First-principles data

At the PBEsol on HSE06 geometries level, the complex formed by lanthanum at the aluminum position and silicon at the aluminum position in α-aluminium oxide (charge 0, spin 1/2, about C1 symmetry, nucleus: O with 1 Si at 1.69 Å and 3 Al at 1.89 to 2.10 Å, 1.69 Å from the atom with the most spin) (remark: this charge is never the stable one) shows an isotropic ¹⁷O hyperfine coupling a of -55.9 MHz, an axial ¹⁷O hyperfine coupling b (A∥ = a + 2b) of -4.92 MHz and a net spin on the atom (in its Voronoi cell) of 0.032 electrons.
According to r²SCAN, the complex formed by boron at the carbon position and oxygen at the carbon position in beta-silicon carbide (3C polytype, charge +1, Cs symmetry, atom: the defect's B, with 4 Si as neighbours) has an on-site force constant (stiffest axis, with all other atoms held) of 31.1 eV/Å², an on-site force constant (middle axis, with all other atoms held) of 27.4 eV/Å² and an on-site force constant (softest axis, with all other atoms held) of 21.5 eV/Å².
At the B2GP-PLYP-D3(BJ)//ωB97X-D3(BJ) level, the gas-phase dissociative ionization e⁻ + TeMe(NEt2) → Te(NEt2)⁺ + CH3 + 2 e⁻ (remark: not checked against measurements; a ground state's spin is unsure) shows a thermochemical threshold energy at 0 K of 9.20 eV.
At the HSE06 on r2SCAN+rVV10 geometries level, layered hexagonal (held flat) AlN with Mg on 12.5% of the cation sites and Hf on 12.5% of the cation sites, with the dopants filling adjacent basal planes in turn (unstrained Al$_{36}$Mg$_6$Hf$_6$N$_{48}$ supercell) (remark: not checked against measurements) shows an energy relative to the wurtzite phase of 154.6 meV per formula unit.
According to RPBE//rev-vdW-DF2, the reaction SiOC(CF3)(CHC(CF3)(O))* → hfac* + Si* on Rh(100) (hfac: hexafluoroacetylacetonate) (remark: the barrier may be too low, as DFT didn't follow the whole path) has an activation barrier from the adsorbed reactant of 0.71 eV.
At the HSE06 on r2SCAN geometries level, GaP (F-43m) with a substitutional germanium concentration of 1.5×10²¹ cm⁻³ (6.25% of the phosphorus sublattice) (periodically repeated neutral dopants, lattice constants fixed at the undoped r2SCAN values, no SOC) (remark: not checked against measurements) shows a Fermi level below the valence band edge (undoped host with as many holes in rigid bands) of 0.341 eV and a density of states at the Fermi level (undoped host with as many holes in rigid bands) of 7.1e+21 per eV per cm³.
According to RPBE, Ti diffusion along the Mo(110)/β-Si$_3$N$_4$(0001) coincidence interface (domain-matched at 15:2 surface unit cells, 19.5° twist, Si$_3$N$_4$ carrying strains of 3.6% and 1.5%) (remark: the same calculation in r2SCAN missed its lab check; an idealized interface) has a segregation energy from its most stable site in bulk Mo (negative if bound) of -0.59 eV.
At the RPBE on r2SCAN geometries level, the recoil ejection of Cu from the surface of surface obtained by adding 9.1 O atoms per nm² to bare Cu(111) (θ = 0° kick along the outward normal to Cu, anchored by 6 Cu-Cu and 2 Cu-O bonds, 0.75 Å below the highest atom, 0.66 nm² cell, 0 K) (remark: the same calculation in r2SCAN missed its lab check on differences between elements' cohesive energies) shows a frozen-atom removal energy (to take neutral Cu far away with every atom frozen) of 4.17 eV.
According to r2SCAN+rVV10 with PBEsol's Born charges and ε∞, a BaTiO$_3$–BaZrO$_3$ perovskite superlattice with (111) orientation (2 and 2 cation planes in turn, stress-free, space group Cm, pseudocubic axes a ≤ b ≤ c, single domain at 0 K and fixed strain) (remark: this method missed its lab check; functionals disagree on whether it's polar; the cell is polar, so this may be a frozen ferroelectric's response) has a lowest principal static permittivity of 88.7, a middle principal static permittivity of 123 and a highest principal static permittivity of 550.
At the HSE level, interstitial H near the SiO$_2$/Si(001) interface (2.7 Å inside a-SiO$_2$ from interface 1, coordinated by 1 O (q = +1) or 1 Si (q = -1)) (remark: one site in one model; its depth differs with its charge) shows a net spin moment (charge state +1) of 0.00 μB, a length of the H atom's shortest bond, to O (charge state +1) of 1.018 Å and an intrinsic atomic orbital (IAO) charge of the H atom (charge state +1) of 0.41 e.
According to r2SCAN on HSE06 geometries, nickel at the titanium position in antiferrodistortive strontium titanium oxide (charge -2, spin 1, about C4h symmetry, nucleus: Ti with 6 O at 1.82 to 2.05 Å, 3.85 Å from the atom with the most spin, mean of 6 alike) (remark: not checked against measurements; some of the distortion may be the host's own) has a quadrupole coupling eQVzz/h of ⁴⁷Ti of -15.0 MHz.
At the PW6B95-D3(BJ)//ωB97X-D3(BJ) level, gaseous Ni(SiCl3)Cl shows an energy of the triplet relative to the singlet of 19.5 kJ/mol.
At the RPBE//r2SCAN+rVV10 level, the reaction O-H* + O-Ti(OEt)3* → (O)2Ti(OEt)2* + EtOH (later ligand exchange; following O-H* + Ti(OEt)4 → O-Ti(OEt)3* + EtOH; the grafted Ti is bonded to one O and one OH of the surface) on hydroxylated anatase-phase TiO$_2$ (001), terminal OH site density 4.7 per nm² (1.28 nm² slab cell) (remark: r2SCAN+rVV10 missed its lab check on barriers; a higher saddle may lie on the way; a lower path may exist) shows an activation barrier of 0.02 eV, a reverse barrier (from the adsorbed products) of 0.33 eV and an overall barrier (largest rise from any state to a later one, desorption included) of 0.02 eV.
According to rev-vdW-DF2, the reaction SiH(CH3)3* → SiH(CH3)2* + CH3* on Ir(111) precovered with 7.8 CH3 per nm² (1.03 nm² cell) (remark: this method missed its lab check on clean surfaces' barriers; only an estimate, as no saddle converged) has an activation barrier from the adsorbed reactant of 2.86 eV, an energy of the transition state relative to the gas-phase reactant of 2.56 eV and an energy of the transition state less that on the clean surface, both relative to the gas of 2.01 eV.
At the r2SCAN+rVV10 with HSE06 band edges + a polaron self-interaction correction level, interstitial P in Mg3CdTe4 (P-43m) (an ordered alloy, in the growth that favours it most, with chemical potentials relative to the elements of -0.01 eV for P) (remark: a lower state may be missing; not checked against measurements) shows a formation energy with Fermi level at valence band top (charge 0) of 2.42 eV and a formation energy with Fermi level in mid gap of 2.42 eV.
At the LAK on r2SCAN geometries level, P6_3mc InN with a substitutional S_N concentration of 8.9×10²⁰ cm⁻³ (2.78% of N sites) (periodically repeated neutral dopants, lattice constants fixed at the undoped r2SCAN values, no SOC) (remark: not checked against measurements) shows a calculated band gap of the undoped host of 0.349 eV.
At the r2SCAN+rVV10 level, a Cl atom (in ClHSi; bonded to Si) of reacted SiH3Cl (split into ClH2Si (on Co) and H (on Co)) on adsorbate-free Co(0001) (adsorbed at a surface density of 1.19 × 10¹⁴ per cm²) (remark: other products may be lower) shows a bond length Cl-Si of 2.04 Å and a height above the adsorbate-free surface's top heavy atom of 3.8 Å.
According to harmonic transition-state theory on RPBE//rev-vdW-DF2, the reaction Ru(C2H5)Cp(CO)2* + O* → Ru(C2H5)Cp(CO)* + CO2* on Ru(10-11) (remark: a bond is so stretched that an adsorbate may be little more than its pieces; the saddle is only one stage's, and another may be higher; the barrier may be far too high, as the path may not begin at the reactant's lowest pose; DFT didn't follow the whole path) has a log10 of the backward rate constant in s⁻¹ (300 °C, per site at unit coverages) of -3.2.
According to r²SCAN, Cl on O's site next to Sr on Zr's site in monoclinic ZrO2 (P21/c) (charge +4, at a 3-fold site of O, C1 symmetry, atom: the defect's Cl, with 2 O, 3 Zr and 1 Sr as neighbours) has an on-site force constant (stiffest axis, with all other atoms held) of 29.8 eV/Å², an on-site force constant (middle axis, with all other atoms held) of 20.4 eV/Å² and an on-site force constant (softest axis, with all other atoms held) of 17.5 eV/Å².
According to G0W0@ωB97X-D3(BJ)//ωB97X-D3(BJ), gaseous ZrCl2(OMe)2 (name: dichlorodimethoxozirconium) (remark: not checked against measurements) has a binding energy of occupied level 7 (counted from the highest, with levels of like energy grouped) of 12.7 eV, a binding energy of occupied level 8 (counted from the highest, with levels of like energy grouped) of 15.9 eV, a binding energy of occupied level 9 (counted from the highest, with levels of like energy grouped) of 16.1 eV, a binding energy of occupied level 10 (counted from the highest, with levels of like energy grouped) of 22.5 eV, a binding energy of occupied level 11 (counted from the highest, with levels of like energy grouped) of 23.9 eV and a binding energy of occupied level 12 (counted from the highest, with levels of like energy grouped) of 30.6 eV.
At the r2SCAN+rVV10 level, a gain peak (mostly the symmetric C-H stretch of CH3 bonded to Si) in the infrared difference spectrum (after less before, reacting groups only, field normal to the surface, 20 cm-1 line width) of the step N-H* + SiMe3Cl → N-SiMe3* + HCl on β-Si$_3$N$_4$(0001) covered with NH$_2$ (6.0 nm⁻²) and NH (6.0 nm⁻²) (lateral cell size 1.5 nm²) (remark: such values missed their lab check in r2SCAN+rVV10; the product may have lower forms) shows a harmonic wavenumber of 3004 cm-1.
According to r²SCAN, an O atom (bonded to 3 In; 2.74 Å from the defect) at an O vacancy (charge +2; the missing O was bonded to 2 In and 2 Ga; nearest metals Ga at 2.0 Å, Ga at 2.1 Å, In at 2.4 Å, In at 2.5 Å and Ga at 3.2 Å) in a-InGaO (In:Ga = 1:1) (remark: such values missed their lab check; a learned potential made the glass) has a quadrupole coupling C_Q of ¹⁷O of 4.35 MHz and a field-gradient asymmetry η of 0.63.
At the rev-vdW-DF2 level, atomic Cl on the Si-terminated PtSi(011) surface (axes b < a < c, 1.3 Cl atoms/nm², most stable site) shows a vibrational frequency of Cl in the fixed host (lowest of three modes) of 67 cm⁻¹, a vibrational frequency of Cl in the fixed host (middle of three modes) of 87 cm⁻¹ and a vibrational frequency of Cl in the fixed host (highest of three modes) of 334 cm⁻¹.
According to ωB97M-V/C-PCM//B3LYP-D4 with no outer waters, the aqueous-phase ligand exchange equilibrium [Ga(C$_3$H$_4$N$_2$)$_2$(H$_2$O)$_4$]³⁺ + C$_3$H$_4$N$_2$ ⇄ [Ga(C$_3$H$_4$N$_2$)$_3$(H$_2$O)$_3$]³⁺ + H$_2$O (ligand, in any protonation state: imidazole) (remark: the same calculation in ωB97M-V/SMD missed its lab check) has a log10 of the binding constant at 25 °C of 10.1.